Computed values

HSE06+D3 predicts that Mo7TeF48 (Im-3m, No. 229) has a volume of 18.4 Å³ per atom.
r²SCAN gives the sodium copper antimonide NaCu4Sb2 (R-3m, No. 166) a formation energy of -0.12 eV per atom.
r2SCAN+rVV10 predicts that the (02-21) facet of CrSe7F48 (R-3, No. 148) (spin polarisation off) has a surface energy of 0.12 J/m².
HSE06 predicts that the lithium chromium titanium oxide Li2Cr3TiO8 (C2/m, No. 12) has a formation energy of -2.44 eV per atom.
r²SCAN predicts that the (110) surface of BaPt2Ga3 (Cmcm) has a work function of 2.85 eV.
HSE06 with spin-orbit coupling where it matters, over all directions gives YAP (AlYO3) an electron effective mass of 1.99 electron masses.
RPBE gives the (010) facet of Sc3GeSe2 (Immm, No. 71) (remark: on (010), next to Ge and Sc) a barrier to splitting gaseous H2 in RPBE of 0.92 eV, a transition-state energy for splitting H2 in RPBE of 0.92 eV and an energy of H2's fragments side by side in RPBE of 0.88 eV.
r²SCAN gives the calcium nickel germanide CaNiGe (P4/nmm, No. 129) an elongation of the equilibrium shape of 1, a flatness of the equilibrium shape of 1.73, a share of the equilibrium shape on its main form of face of 42 %, a mean surface energy of the equilibrium shape of 0.77 J/m², a formation energy of a 5 nm particle of -0.436 eV per atom and a sphericity of the equilibrium shape of 0.86.
the study of doping limits (r2SCAN, against HSE06's band edges) predicts that Ga4GeSb2Te (I-4) has a p-type doping limit above the valence-band top of -0.02 eV and a n-type doping limit below the conduction-band bottom of 0.50 eV.
r²SCAN predicts that Sc3SiN (P4/mbm, No. 127) has a shear modulus of 77 GPa and a Young's modulus of 192 GPa.
HSE06 predicts that PbCrO4B (Pnma, No. 62) has a calculated band gap of 3.33 eV.
derived from a search for surface states (r2SCAN) gives B4C (Cm, No. 8) (remark: may differ on a face or cut of like energy) a share of the crystal's semilocal gap that the face keeps of 0.00 %.
r2SCAN+rVV10 predicts that NaSnSbTe3 (C2/m) has a bulk modulus of 38 GPa.
r²SCAN predicts that the (20-1) facet of thulium sulfide Tm2S3 (P21/m, No. 11) has a surface energy of 0.75 J/m².
r²SCAN gives the (311) facet of nickel silicide NiSi2 (Fm-3m, No. 225) (spin polarisation off) a surface energy of 1.40 J/m².
DD-r2SCANH with spin-orbit coupling gives MgZnSi2P4 (I-4) an excess of the least direct gap over the band gap by DD-r2SCANH of 0.00 eV.
the study of a defect (r2SCAN, along one configuration coordinate) gives Fe on Ge's site in chalcopyrite ZnGeP2 (I-42d) a width of the defect's emission band at half its height, at 300 K of 0.15 eV.
r2SCAN+rVV10 predicts that the zirconium copper germanide Zr3Cu4Ge2 (P-62m, No. 189) has a volume of 15.7 Å³ per atom.
r2SCAN+rVV10 gives the (100) facet of barium cadmium selenide Ba2CdSe3 (Pnma, No. 62) a surface energy of 0.70 J/m².
r²SCAN gives the (11-1) facet of barium calcium uranium oxide Ba2CaUO6 (P21/c, No. 14) a surface energy of 0.92 J/m².
r²SCAN predicts that a V_C× center in hafnium carbide Hf6C (P-31m, No. 162) has an energy of a vacancy of the most electronegative element of 1.96 eV and a change of the net moment by a vacancy of 0.00 μB.
r2SCAN, against HSE06's band edges predicts that Be on B's site in BN (F-43m) has a defect's acceptor level, above the valence-band top of 0.62 eV and a defect's deepest level, from the nearer band edge of 0.62 eV.
r2SCAN+rVV10 predicts that VSn4Cd3Ag8Se12S4 (Cm, No. 8) (remark: the magnetic order is undecided) has a largest atomic moment of 2.19 μB, a magnetisation of 0.00 T and a lead of parallel spins over the best other order of -3 meV per magnetic atom.
r2SCAN+rVV10 gives the (30-31) surface of LuPt2Cu3 (P6/mmm) a surface energy of 2.01 J/m².